Computed values

magnesium beryllium cadmium telluride (MgBeCd₂Te₄) [Cm], neutral vacant Cd site (Va_{Cd}) (site 2 of 2), 48-atom supercell, referenced to the pure elements / r2SCAN+D3(BJ)-ATM+SOC (remark: doubtful: it includes the strain energy of another functional's geometry) / formation energy E_f 2.5 eV
MgHgTe2 [P3m1], (11-20) surface, 9.2 Å film / rev-vdW-DF2 / theoretical direct gap Eg,dir 1.347 eV